Computed values

crystal & symmetry & case & method & remark & result \\
\hline
As3Se2 & R-3m & neutral Se vacancy, 35-atom cell, As-rich & HSE06+D3(BJ) & doubtful: it includes the strain energy of another functional's geometry & defect formation enthalpy ΔH$_{f}$ -0.10 eV \\
tetragonal Ba$_{4}$SnP & P4/mmm, No. 123 & (101)-oriented surface, 18.2 Å film & HISS+SOC & - & work function Φ 1.70 eV \\